Calculated properties

crystal & space group & measured & method & result \\
\hline
Y$_{3}$Zn$_{4}$Te & R$\bar{3}$m, #166 & - & r2SCAN meta-GGA & theoretical density 6.09 g/cm³; energy above the convex hull of competing phases -4 meV atom⁻¹; cohesive energy E$_{c}$ 3.30 eV per atom; DOS at E$_{F}$ 0.50 per eV per atom \\
Mg2PdH2 & I4/mmm & - & GGA-PBEsol & theoretical density 4.46 g/cm³; DOS at E$_{F}$ 0.21 per eV per atom \\
TlFe3Te3 & P21/m & - & r2SCAN meta-GGA & theoretical density 7.68 g/cm³; cohesive energy E$_{c}$ 3.30 eV per atom \\
6H-plumbous iodide & P3m1, #156 & PbI2 (P-3m1): density 6.16 g/cm³ (specific gravity), cohesive energy 1.97 eV per atom & r²SCAN+rVV10 & theoretical density 6.02 g/cm³; energy above the convex hull of competing phases -732 meV atom⁻¹; cohesive energy E$_{c}$ 2.74 eV per atom \\
Zr$_{4}$TiTe$_{4}$ & I4/m, #87 & - & r²SCAN+rVV10 & theoretical density 6.97 g/cm³; energy above the convex hull of competing phases 27 meV atom⁻¹; cohesive energy E$_{c}$ 5.25 eV per atom; DOS at E$_{F}$ 0.56 per eV per atom \\
LaTh3C8 & C2 & - & r²SCAN+rVV10 & theoretical density 8.12 g/cm³; energy above the convex hull of competing phases 5 meV atom⁻¹; cohesive energy E$_{c}$ 7.46 eV per atom; DOS at E$_{F}$ 0.31 per eV per atom \\
LiWSbO$_{6}$ & Pbcn, #60 & - & r²SCAN+rVV10 & theoretical density 7.05 g/cm³; energy above the convex hull of competing phases 32 meV atom⁻¹; cohesive energy E$_{c}$ 5.40 eV per atom \\
CdSnSeBr$_{2}$ & Cmcm, #63 & - & r2SCAN meta-GGA & theoretical density 5.27 g/cm³; energy above the convex hull of competing phases 8 meV atom⁻¹; cohesive energy E$_{c}$ 2.72 eV per atom \\
SrLaCrS$_{4}$ & I4mm, #107 & - & r²SCAN+rVV10 & theoretical density 4.35 g/cm³; energy above the convex hull of competing phases 89 meV atom⁻¹; cohesive energy E$_{c}$ 5.11 eV per atom \\
Ba6AuInN2 & Cm & - & GGA-PBEsol & theoretical density 5.88 g/cm³; DOS at E$_{F}$ 0.73 per eV per atom \\
SbOF (antimony(III) oxide fluoride) & Pca2$_{1}$, #29 & - & r²SCAN+D4 & theoretical density 5.48 g/cm³ \\
Ge$_{3}$Ir$_{2}$Se$_{3}$ & R$\bar{3}$, #148 & IrGe1.5Se1.5 (alloy, skutterudite-type): density 8.89 g/cm³ (298 K, X-ray diffraction) & r²SCAN+rVV10 & theoretical density 8.79 g/cm³; energy above the convex hull of competing phases 70 meV atom⁻¹; cohesive energy E$_{c}$ 4.88 eV per atom \\
LuPd$_{2}$Au & I$\bar{4}$m2, #119 & - & r2SCAN meta-GGA & theoretical density 14.00 g/cm³; energy above the convex hull of competing phases 46 meV atom⁻¹; cohesive energy E$_{c}$ 4.86 eV per atom; DOS at E$_{F}$ 0.28 per eV per atom \\
ThCoIr$_{2}$Si$_{2}$ & Cmmm, #65 & - & r2SCAN meta-GGA & theoretical density 12.91 g/cm³; energy above the convex hull of competing phases 79 meV atom⁻¹; cohesive energy E$_{c}$ 6.60 eV per atom; DOS at E$_{F}$ 0.36 per eV per atom \\
α-GaPO4 & P3121 & density 3.567 g/cm³ (trigonal) & GGA-PBEsol & theoretical density 3.52 g/cm³ \\
Dy3GaO6 & Cmc21 & - & r2SCAN meta-GGA & theoretical density 8.23 g/cm³; energy above the convex hull of competing phases -3 meV atom⁻¹ \\
MgPdPtSn$_{2}$ & P3m1, #156 & - & r2SCAN meta-GGA & theoretical density 9.45 g/cm³; cohesive energy E$_{c}$ 4.18 eV per atom; DOS at E$_{F}$ 0.189 per eV per atom \\
NaW$_{2}$N$_{2}$F$_{7}$ & Cm, #8 & - & r2SCAN meta-GGA & theoretical density 5.23 g/cm³; energy above the convex hull of competing phases 81 meV atom⁻¹; cohesive energy E$_{c}$ 4.97 eV per atom \\
AcPO$_{4}$ & Cmcm, #63 & - & r2SCAN meta-GGA & theoretical density 5.88 g/cm³; energy above the convex hull of competing phases 34 meV atom⁻¹; cohesive energy E$_{c}$ 6.33 eV per atom \\
La2YbRu2 & Cmmm & - & GGA-PBE & theoretical density 8.26 g/cm³; energy above the convex hull of competing phases 135 meV atom⁻¹; cohesive energy E$_{c}$ 4.80 eV per atom; DOS at E$_{F}$ 1.59 per eV per atom \\
P$_{5}$S & Pm, #6 & - & r2SCAN meta-GGA & theoretical density 2.24 g/cm³; cohesive energy E$_{c}$ 3.28 eV per atom \\
CaMg$_{2}$P$_{2}$ & P$\bar{3}$m1, #164 & - & r²SCAN+rVV10 & theoretical density 2.34 g/cm³; energy above the convex hull of competing phases -113 meV atom⁻¹; cohesive energy E$_{c}$ 3.73 eV per atom \\
CdUO$_{4}$ (cadmium monouranate) & Cmmm, #65 & - & r2SCAN meta-GGA & theoretical density 8.05 g/cm³; energy above the convex hull of competing phases -56 meV atom⁻¹; cohesive energy E$_{c}$ 5.64 eV per atom \\
V$_{2}$O$_{5}$ (divanadium pentoxide) & Cmcm, #63 & V2O5 (Pmmn): cohesive energy 5.6292 eV per atom (0 K); V2O5 (orthorhombic, Pmmn): density 3.35 g/cm³ & r²SCAN+rVV10 & theoretical density 3.94 g/cm³; energy above the convex hull of competing phases 131 meV atom⁻¹; cohesive energy E$_{c}$ 5.81 eV per atom \\
rock-salt LiCl & Fm-3m & density 2.068 g/cm³ (rock-salt, 298 K), cohesive energy 3.65 eV per atom (from formation heats) & r²SCAN+rVV10 & theoretical density 2.15 g/cm³; energy above the convex hull of competing phases -2022 meV atom⁻¹; cohesive energy E$_{c}$ 3.59 eV per atom \\
LuTe (lutetium monotelluride) & P6$_{3}$/mmc, #194 & - & r²SCAN+rVV10 & theoretical density 9.26 g/cm³; energy above the convex hull of competing phases 9 meV atom⁻¹; cohesive energy E$_{c}$ 4.86 eV per atom; DOS at E$_{F}$ 0.63 per eV per atom \\
SnWO$_{4}$ (tin(II) tungstate) & Pmmn, #59 & - & r2SCAN meta-GGA & theoretical density 5.36 g/cm³; energy above the convex hull of competing phases 47 meV atom⁻¹; cohesive energy E$_{c}$ 5.74 eV per atom \\
ZrNb$_{3}$C$_{4}$ & Pm$\bar{3}$m, #221 & - & r2SCAN meta-GGA & theoretical density 7.45 g/cm³; energy above the convex hull of competing phases 24 meV atom⁻¹; cohesive energy E$_{c}$ 7.65 eV per atom; DOS at E$_{F}$ 0.33 per eV per atom \\
Na$_{2}$NiP$_{2}$ & Cmcm, #63 & - & r²SCAN+rVV10 & theoretical density 2.93 g/cm³; energy above the convex hull of competing phases 31 meV atom⁻¹; cohesive energy E$_{c}$ 3.36 eV per atom \\
Na$_{3}$NbSe$_{4}$ & I$\bar{4}$3m, #217 & - & r²SCAN+rVV10 & theoretical density 3.93 g/cm³; cohesive energy E$_{c}$ 3.76 eV per atom \\
Ca$_{2}$BrF$_{2}$ & R$\bar{3}$m, #166 & - & optB86b-vdW & theoretical density 3.08 g/cm³; energy above the convex hull of competing phases 102 meV atom⁻¹ \\
Na$_{2}$Pb$_{2}$O$_{3}$ & C2/c, #15 & - & r2SCAN meta-GGA & theoretical density 6.17 g/cm³; energy above the convex hull of competing phases -14 meV atom⁻¹; cohesive energy E$_{c}$ 3.74 eV per atom \\